Simulation summary

LaZn2GaGe(010) (Imm2) (film thickness 8.6 Å) was studied in PBEsol, where its workfunction equals 3.94 eV.

Within HISS, the (10-10) surface of Fe3Al2Si (P63/mmc) (12.4 Å film) is found to have a magnetization M of 1.20 μB/atom.